Simulation summary

Fr3CeF7 (Cm) by r²SCAN+U -> calculated band gap 3.39 eV
triclinic C6H16Cu2N2O12 (P-1) by r²SCAN+rVV10 -> calculated band gap 1.98 eV